Compound  Symmetry  System  Theory  Remark  Result
Ru_4 cluster on the clean TiN(100) surface  -  unreacted with the surface  GGA-PBEsol  the same calculation in r2SCAN+rVV10 missed its lab check  energy of the heaped or upright form less the flat-lying form 0.70 eV
a rearranged form of amorphous Si3N4 with F and NH, after replacing 5.2 N per nm² by 3 F each  -  1.16 nm² cell  r2SCAN+rVV10  a rebuilt layer, which a real surface needn't reach; one patch of a glass that a learned potential made  no. of broken back bonds (whole cell) 3
amorphous SiO2 with 1.4 free OH groups per nm²  -  one impact of a neutral 15 eV Ar atom, incident along the normal, aimed at a point 0.1 Å from the middle of the widest gap between the top atoms, on a line that passes 0.78 Å from O 3.4 Å below the top and 1.48 Å from Si 3.7 Å below the top, slab at 0 K, depths below the host's highest atom, negative above it  r2SCAN molecular dynamics  the total energy wasn't well conserved; one trajectory, not a mean; a learned potential made the glass  ΔE_pot(t = 1.3 fs) -0.03 eV; ΔE_pot(t = 8.8 fs) 0.01 eV; ΔE_pot(t = 16.3 fs) 0.31 eV; ΔE_pot(t = 23.8 fs) 1.70 eV; ΔE_pot(t = 32.8 fs) 5.35 eV; ΔE_pot(t = 46.3 fs) 7.62 eV
amorphous HfO2 slab bearing 6.7 OH per square nanometer of surface  -  band of the bend of OH bonded to Hf (mixed with the bend of OH bonded to two Hf; the lower in wavenumber of 2 such; one mode per cell), slab model with a cell area of 1.2 nm²  GGA-PBEsol  not checked against measurements; one small patch, and a learned potential made the glass; rough, from few k-points  sum of the two in-plane components of the infrared intensity per cell 84 km/mol
clean Mo(110)  -  MoO2Cl2 adsorbed on a full inhibitor layer of HCOOH (bound by HCOOH → CHO2* + ½ H2; 7.2 per nm²), surface cell area 1.54 nm², p = 10 Pa  transition-state theory on rev-vdW-DF2//r2SCAN+rVV10  not checked against measurements; the adsorbed precursor is ionized, so this holds only at about one per cell; with estimated vibrations  log10 of the equilibrium fractional coverage by the intact molecule at 400 °C, ignoring reactions -8.6
clean Si(001)-(2×1) surface with a nearby P atom in the nearest equivalent top site without a bond to the reaction site  -  reaction SiH2Cl2(g) → SiHCl2* + H* (dissociative adsorption) at the two atoms of one dimer (bare Si and bare Si), 2.36 nm² simulation cell  transition-state theory on rev-vdW-DF2//r2SCAN+rVV10  r2SCAN+rVV10 missed its lab check on barriers  log₁₀ of the rate of crossing the barrier from the gas, per free site, in s⁻¹, at p = 1 Torr and T = 400 °C 1.7; log₁₀ of the rate of crossing the barrier from the gas, per free site, in s⁻¹, at p = 1 Torr and T = 600 °C 1.7; log₁₀ of the rate of crossing the barrier from the gas, per free site, in s⁻¹, at p = 1 Torr and T = 800 °C 1.7; log₁₀ of the rate of crossing the barrier from the gas, per free site, in s⁻¹, at p = 1 Torr and T = 1000 °C 1.7; lg(k/s⁻¹), adsorbed state → TS, at 400 °C 9.0; lg(k/s⁻¹), adsorbed state → TS, at 600 °C 9.6
the gas-phase dissociative ionization e⁻ + NbO(OMe) → Nb(OMe) + O⁺ + 2 e⁻  -  -  ωB97M-V//ωB97X-D3(BJ)  not checked against measurements  thermodynamic energy threshold E_thr at 0 K 21.19 eV
gaseous CClBrI2⁺  -  doublet, rearranged, cation of: bromochlorodiiodomethane  ωB97X-D3(BJ)  -  interatomic distance d(C-Cl) 1.715 Å; interatomic distance d(C-Br) 1.885 Å; shortest carbon–iodine distance 2.143 Å
AlRu  #221  randomly distributed Al_Ru substitutional defects, concentration 12% on the ruthenium sublattice, 6.1 per 100 sites overall, frozen ions, orientationally averaged  LDA + Kubo-Greenwood on PBEsol geometries  not checked against measurements  ρ_0 57.0 micro-ohm cm; ratio of residual resistivity ρ_0 to defect content 9.3 μΩ cm per % of sites
wet chemical oxidation of the Si-Ge bond in SiGe (cluster model Si(SiH3)2(OH)-GeH3) by aqueous H2O2  -  3 extra explicit H2O, [etchant] = 1 M, multistep oxidation pathway  ωB97M-V/C-PCM//B3LYP-D4  this method missed its lab check; the change with temperature is unreliable; ωB97M-V's barriers for Ge and SiGe are far above those from measured etch rates  base-10 logarithm of the per-bond Eyring rate in s⁻¹ at 80 °C and an etchant concentration of 1 mol L⁻¹ -1.9
cristobalite-like GeSe2  #122  Fe_Ge defect, growth conditions chosen to minimise the dopant's formation energy, chemical potentials of -0.64 eV (Fe) and -0.53 eV (Ge) referenced to the elements  r2SCAN+rVV10 with HSE06 band edges  not checked against measurements  E_form at the VBM (q = +1) 0.91 eV; E_form at the VBM (q = 0) 1.06 eV; E_form at the VBM (q = -1) 1.79 eV; E_form at the VBM (q = -2) 3.74 eV; E_form at the VBM (q = -3) 6.48 eV; midgap formation energy 0.61 eV
cubic Sc2O3  Ia-3  vacancy of O next to a vacancy of Sc, in its lowest form at each charge  HSE06  not checked against measurements  relaxation volume ΔV_rel of the -1 charge state, Fermi energy at the valence band edge 5.6 Å³; trace of the relaxation volume tensor for q = -1, E_F at the CBM 4.3 Å³; (dE_f/dε_∥)_min over orientations, (001) biaxial strain, tension positive, q = -1, E_F = E_VBM -96 meV/%; (dE_f/dε_∥)_max over orientations, (001) biaxial strain, tension positive, q = -1, E_F = E_VBM -60 meV/%; strain sensitivity of the defect formation energy under [110] uniaxial tensile stress, signed minimum over orientations (q = -1, Fermi level at VBM) -70 meV/%; max. dE_f/dε over orientations (uniaxial stress ∥ [110], tensile ε > 0, q = -1, E_F = E_VBM) 24 meV/%
ZrAl3  #221  Zr_i defect  r2SCAN + dilute-defect thermodynamics  not checked against measurements  low-T effective defect formation energy, E_f^eff, for the on-stoichiometry crystal 3.56 eV
pair of neutral S and Nb atoms in vacuum  -  lowest-energy electronic state found  scalar-relativistic r2SCAN  -  HOMO energy at 1.8 Å -3.95 eV; HOMO energy at 2 Å -4.32 eV
BH on F-precovered Ir(211) (14.6 F/nm²)  -  periodic surface cell of 1.09 square nanometres  rev-vdW-DF2  the layer rearranges into a higher form than its reference, and a lower one may exist; the layer has a lower arrangement that the search missed  q_Bader(ads) 0.50 e; work function change upon adsorption, ΔΦ -0.30 eV; harmonic ν_max of the adsorbate 2620 1/cm
interstitially incorporated Mo in amorphous HfSiO4  -  charge state +1, E_F at midgap, averaged over the lowest-energy site of each cell  r²SCAN  not checked against measurements; a learned potential made the glass  solution energy referenced to bulk Mo 2.44 eV; solution energy relative to a free Mo atom -3.17 eV
clean Rh(111)  -  Ta atom (bonded to 5 Cl, and to 3 Rh of the surface) of intact adsorbed TaCl5, coverage 1.01 × 10¹⁴ cm⁻²  PBEsol ΔSCF on r2SCAN+rVV10 geometries  not checked against measurements; less sure for a transition metal in a compound  Ta 4f7/2 binding energy shift relative to Ta bonded to 5 Cl in gas-phase TaCl5, with the work function of the adsorbate-free surface added -3.92 eV
gas-phase reaction TeMeEt → TeMe + Et  -  -  ωB97M(2)//PBE0-D3(BJ)  spin-orbit coupling is treated only roughly  enthalpy of bond dissociation at 298 K 218.1 kJ/mol
silicon (001) (clean, 2x1 reconstruction)  -  band of the Si-H stretch of SiH bonded to three Si (one mode per cell) at the reacting site after the step AsH3(g) → AsH2* + H* (at the two atoms of one dimer (bare Si and bare Si)), slab model with a cell area of 2.4 nm²  GGA-PBEsol  the product may have lower forms  mean length of the bonds involved in the stretch 1.506 Å
a-InGaZnO (In:Ga:Zn = 5:1:3)  -  O atom (bonded to 1 In, 1 Ga and 2 Zn; 2.52 Å from the defect) at an O vacancy (charge 0; the missing O was bonded to 2 In, 1 Ga and 1 Zn; nearest metals In at 1.6 Å, In at 2.0 Å, Zn at 2.5 Å, Ga at 2.8 Å and Zn at 3.6 Å)  LAK on r2SCAN geometries  such values missed their lab check; a learned potential made the glass; the sign means little, as η is near 1  C_Q (e²qQ/h) of ¹⁷O 2.88 MHz
pseudomorphic Cu on Ni(111)  -  -  RPBE  the same calculation in r2SCAN+rVV10 missed its lab check on wetting  energy change per atom on transferring metal from its unstrained bulk to monolayer 2 0.00 eV; energy change per atom on transferring metal from its unstrained bulk to monolayer 3 0.02 eV; overlayer-to-subsurface energy difference per atom, E_sub − E_surf, for the first ML capped by one substrate layer 0.22 eV
bilayer of α-In2Se3-type In2S3 (fourfold side down) in AbBcA BcCaB stacking  -  site letters run upward through the stack, cations lowercase and anions uppercase  LDA  not checked against measurements; rough, as the gap is nearly or fully closed; a layer's own planes slip at some shifts, so it may keep its form only by symmetry  interlayer distance between facing atomic planes 2.734 Å; electrostatic potential step Δφ across the slab (vacuum above minus below) -2722.1 mV; interlayer shear frequency ω_S in the rigid-layer model 17.4 1/cm; rigid-layer compressional mode frequency 25.3 1/cm
amorphous InGaZnO4 with a low mass density of 5.53 g cm⁻³  -  O atom (bonded to 2 In and 1 Ga at 1.87 to 2.01 Å), defect-free quenched configuration #5  LAK on r2SCAN geometries  such values missed their lab check; a learned potential made the glass  C_Q (e²qQ/h) of ¹⁷O 4.73 MHz
CoSi2  #225  freestanding 0.61 nm (111) film, slab of 6 atomic layers cleaved to leave Si 0.77 Å above the underlying Co plane on each face, upper face carrying an ordered array of 8.2 N adatoms per nm²  r²SCAN  the adsorbed layer is unstable against desorbing as molecules  adsorbate height h_N measured from the film's topmost atom 0.50 Å; shortest N–Si adsorbate–substrate distance 1.74 Å; shortest N–Co adsorbate–substrate distance 1.91 Å